{"formula": "SiO2/Si(001) stack (structure 3)", "case": "Si atom (bonded to 4 Si at 2.34 to 2.35 Å; 2.6 Å from the defect's centre; 8.8 Å into the Si from the interface) at interstitial H (charge -1; 8.9 Å into the Si from the interface) in a stack", "xc": "PBEsol ΔSCF on HSE06 geometries", "remark": "atoms' shifts narrowly missed their lab check; one small model of the interface; the frozen core made Si's shifts 12% too large in test molecules", "Si 2p binding energy shift with respect to the average in the interior of defect-free silicon [eV]": -0.51, "Si 2p core-level shift in the initial-state approximation, relative to the average for atoms inside the silicon in the absence of the defect [eV]": -0.46, "Si 2p final-state shift, referenced to the mean peak position in the interior of the pristine Si [eV]": -0.05}
{"formula": "SiO2 on Si0.5Ge0.5(001) strained to Si", "case": "Si atom (bonded to 1 H at 1.50 Å and 4 O at 1.68 to 1.76 Å; bonded to the added H; 3.3 Å into the amorphous SiO2 from the interface) at interstitial H (charge -1; 4.5 Å into the amorphous SiO2 from the interface) in a stack", "xc": "PBEsol ΔSCF on HSE06 geometries", "remark": "atoms' shifts narrowly missed their lab check; one small model of the interface; the alloy is an ordered stand-in; the frozen core made Si's shifts 12% too large in test molecules; includes this model's interface dipole", "Si 2p core-level shift relative to the mean binding energy inside defect-free Si0.5Ge0.5 [eV]": 1.57, "ΔE_init(Si 2p) relative to the mean binding energy inside defect-free Si0.5Ge0.5 [eV]": -0.39, "screening part of ΔBE(Si 2p) vs. avg. BE inside defect-free Si0.5Ge0.5 [eV]": 1.96}
{"formula": "Si3N4/Si(001)", "case": "Si atom (bonded to 4 Si at 2.34 to 2.47 Å; 1.3 Å into the Si from the interface) in a stack", "xc": "r2SCAN ΔSCF on HSE06 geometries", "remark": "atoms' shifts narrowly missed their lab check; one small model of the interface; the frozen core made Si's shifts 12% too large in test molecules", "core-level shift (CLS) of Si 2p from its mean binding energy at interior sites of the silicon layer [eV]": -0.04}
{"formula": "HfO2/SiO2 on Si(001) (model 2)", "case": "Si atom (bonded to 3 Si at 2.37 to 2.42 Å; 0.0 Å from the defect's centre; 0.3 Å into the Si from the Si/SiO2 interface at the channel's lower face) at a Si dangling bond (backed by three Si) (charge -1; 0.3 Å into the Si from the Si/SiO2 interface at the channel's lower face) in a stack", "xc": "r2SCAN ΔSCF on HSE06 geometries", "remark": "atoms' shifts narrowly missed their lab check; one small model of the interface; the frozen core made Si's shifts 12% too large in test molecules", "Si 2p BE shift vs. the same atom without the defect [eV]": -1.49}
{"formula": "Si4O5N2 on Si(001)", "case": "Si atom (bonded to 3 N at 1.73 to 1.83 Å and 1 Si at 2.35 Å; 1.4 Å into the amorphous Si4O5N2 from the interface) in a stack", "xc": "r2SCAN ΔSCF on HSE06 geometries", "remark": "atoms' shifts narrowly missed their lab check; one small model of the interface; the frozen core made Si's shifts 12% too large in test molecules; includes this model's interface dipole", "core-level shift (CLS) of Si 2p from its mean binding energy at interior sites of the silicon layer [eV]": 2.57}
{"formula": "SiO2/Si0.75Ge0.25(110) stack with the Si0.75Ge0.25 coherently strained to silicon", "case": "Si atom (bonded to 4 Si at 2.34 to 2.35 Å; 2.6 Å from the defect's centre; 6.5 Å into the Si0.75Ge0.25 from the interface) at interstitial H (charge -1; 8.5 Å into the Si0.75Ge0.25 from the interface) in a stack", "xc": "HSE06 ΔSCF", "remark": "atoms' shifts narrowly missed their lab check; one small model of the interface; the frozen core made Si's shifts 12% too large in test molecules", "Si 2p BE shift vs. the same atom without the defect [eV]": -0.58}
{"formula": "diamond cubic Si", "sg": "Fd-3m", "case": "In on Si's site, charge -1, atom: Si with 3 Si at 2.33 Å and 1 In at 2.52 Å, 2.5 Å from the defect", "xc": "r2SCAN ΔSCF", "remark": "such values missed their lab check; one k-point can split like atoms by about 0.3 eV; the frozen core may make Si's shifts 10 to 20% too large", "Si 2p core-level shift (CLS) referenced to the ideal bulk crystal [eV]": -0.83, "initial-state contribution to the Si 2p core-level shift relative to the perfect crystal [eV]": -0.78, "final-state contribution to the Si 2p core-level shift relative to the perfect crystal [eV]": -0.05}
{"formula": "SiO2 on 3C-SiC(001)", "case": "Si atom (bonded to 2 O at 1.57 to 1.65 Å and 2 C at 1.87 Å; 0.8 Å into the 3C-SiC from the interface) in a stack", "xc": "PBEsol ΔSCF on HSE06 geometries", "remark": "atoms' shifts narrowly missed their lab check; one small model of the interface; the frozen core made Si's shifts 12% too large in test molecules", "core-level Si 2p binding-energy shift (relative to the mean line inside the 3C-SiC) [eV]": 0.86, "initial-state part of the Si 2p shift (relative to the mean line inside the 3C-SiC) [eV]": 0.29, "final-state (screening) part of the Si 2p shift (relative to the mean line inside the 3C-SiC) [eV]": 0.57}